Calculated properties

| compound | space group | system | functional | remark | result |
|---|---|---|---|---|---|
| MgZnO2 | P-4m2 | neutral Mg vacancy, 32-atom cell | DFT (PBEsol) | - | net spin moment of the cell 2 μB; largest spin moment on one atom 0.407 μB |
| trigonal calcium magnesium germanide (CaMgGe) | #157 | neutral missing Ge atom (next to 3 Ca and 6 Mg), 27-atom cell | BLYP | doubtful | net spin moment of the cell 0.000 μB |